Computed values

At the HSE06 level, wurtzite Al0.75Sc0.25N with Ti on 18.8% of the cation sites and compensating vacancies on 6.25% of the cation sites (stress-free, one quasi-random Al24Sc12Ti9N48 cell, single domain) (remark: the same calculation in r2SCAN+rVV10 missed its lab check) shows a d33 of 70.9 pm/V, a d31 of -22.2 pm/V, a d15 of -0.8 pm/V and a substrate-clamped piezoelectric response d33,f along c of 27.11 pm/V.